Computed values

formula	symmetry	case	method	remark	result
Ba4As2ClI	P2/m	-	HSE12s	-	theoretical widest gap near the Fermi level 1.697 eV; theoretical gap between filled and empty levels 1.697 eV
(10-10)-oriented LiSnS2 surface	R-3m	thickness t = 8.7 Å	r2SCAN+SOC	-	electron affinity 4.44 eV
CsAuTeSe2	C2/c	(001) surface, 7.3 Å film	GGA-PBEsol	-	electron affinity 3.43 eV
O1-NiO2	-	Ta_Ni, 1 in every 9 substituted	LDA+U	doubtful: a missing or small moment may come from starting with too little spin, or none	theoretical gap between filled and empty levels 0.000 eV
MgBeSnPbP4	I-4	-	r2SCAN meta-GGA	-	electron effective mass 0.33 m_e
Hf2ZnC	R-3m	neutral V_Hf, 28-atom supercell	r2SCAN+SOC	-	density of states within about 0.4 eV of the Fermi level 0.410 states/eV per atom
2H-InAs	-	Ru_In, 25% Ru doping	BLYP	-	theoretical gap between filled and empty levels 0.000 eV
CuCdGaS3	Cm	-	HSEsol	-	volume 20.3 Å³/atom
(010)-oriented HfTiNi2 surface	P21/m	thickness t = 9.9 Å	HSE06 hybrid DFT	-	theoretical band gap 0.00 eV
(10-11)-oriented Au2AgSn4 surface	R-3m	thickness t = 3.9 Å	r2SCAN meta-GGA	-	mean distance to the nearest neighbour 2.765 Å; distance between the film's outermost nuclei 2.257 Å; shortest distance between two atoms 2.748 Å
wolframite-type ScNbO4	P2/c	(010) surface, 5.7 Å film	SevenNet-l3i5 (machine-learned potential)	doubtful: the cells may differ in a second way, such as a distortion that only some of them made, so their differences needn't come from the stated change	surface energy 0.66 J/m2
HfSeHBr	R3m	two-dimensional (2D) nanosheet, 2-layer slab	rev-vdW-DF2	-	hole mass (harmonic mean over directions) 0.548 m_e
La4SiAs2Se	P2/m	Bi_Si, 1 in every 4 substituted	r2SCAN meta-GGA	-	lattice constant a 7.625 Å; lattice constant b 4.401 Å; lattice constant c 7.618 Å; mean distance from the doped site to its 6 nearest neighbours 3.220 Å; change in volume per atom 1.371 %
Sc3Pd4Ag	R-3m	neutral V_Pd (next to 3 Ag, 6 Pd and 5 Sc), 32-atom supercell	GAM	-	density of states within about 0.4 eV of the Fermi level 0.680 states/eV per atom
RbKAlF5	Pmmm	O substituting for F (2-fold site), 1 in 20	GGA-PBEsol	-	net spin moment of the cell 1 μB; largest spin moment on one atom 0.701 μB
Ca2FeSbO6	P21/c	neutral Fe_Ca, 40-atom supercell	r2SCAN+rVV10	not the ground state	net spin moment of the cell 24 μB; largest spin moment on one atom 4.047 μB
Mg2CuNiGe2	-	(010)-oriented slab, ~12 Å thick ({001} of the parent tetragonal lattice), outermost Mg replaced by Zn	GGA-PBEsol	-	work function 4.42 eV
Ta4CuGa	P4/mcc	neutral Ta_Cu, 24-atom supercell	r2SCAN meta-GGA	-	mean outward shift of the defect site's first shell of neighbours 0.099 Å; largest shift of a host atom 0.117 Å
Ti3SnH	Pm-3m	-	HSE06 hybrid DFT	-	density of states within about 0.4 eV of the Fermi level 0.682 states/eV per atom
La3Pd6Zn2Al	P-3m1	(10-10) surface, 4.9 Å film	r2SCAN meta-GGA	-	surface energy 1.04 J/m2
Cd2Zn5S5Se2	R3m	neutral V_Zn (site 1 of 5), 42-atom supercell, referenced to the pure elements	r2SCAN+D3(BJ)-ATM	-	formation energy 4.50 eV
LaNb2O6	C2/m	-	r2SCAN meta-GGA	-	volume 14.2 Å³/atom
InGa3TeSe2S	Pm	-	SG4	doubtful: it includes the strain energy of another functional's geometry	energy of mixing from Ga4TeSe2S and In4TeSe2S in the P2/m structure 16.79 meV/atom
Mg3Cd2ZnS6	P3m1	Ga_Zn, 1 in every 4 substituted	HSE06 hybrid DFT	doubtful	theoretical widest gap near the Fermi level 1.915 eV; net spin moment of the cell 0.500 μB; largest spin moment on one atom 0.172 μB
CuInSiO4	Imma	-	GGA-PBEsol	-	theoretical widest gap near the Fermi level 0.271 eV; theoretical gap between filled and empty levels 0.271 eV
Sn5Ge8Si	Imm2	-	DFT-LDA	-	density of states within about 0.4 eV of the Fermi level 0.074 states/eV per atom
IrRh5Pt4	P4/mmm	-	DFT-LDA	doubtful: it includes the strain energy of another functional's geometry	formation energy 0.01 eV/atom
Ca2CdPAs	Cmc21	-	GGA-PBEsol	doubtful	mean electronic relative permittivity 10.35; long-wavelength refractive index (mean over directions) 3.217
(100)-oriented CaHOF surface	Pmn21	thickness t = 7.0 Å	HSE06 hybrid DFT	-	theoretical band gap 5.90 eV
Ti2IrGe2	P4/mnc	(100) surface, 9.6 Å film	r2SCAN meta-GGA	-	density of states within about 0.2 eV of the Fermi level 0.525 states/eV per atom
Au6In2Sn	C2/m	neutral In_Au (next to 5 Au, 4 In and 1 Sn), 27-atom supercell, referenced to the pure elements	r2SCAN meta-GGA	doubtful: it includes the strain energy of another functional's geometry	formation energy 0.19 eV
BeSe	P4/nmm	Sb substituting for Se, 1 in 16	rVV10	-	substitution energy 2.99 eV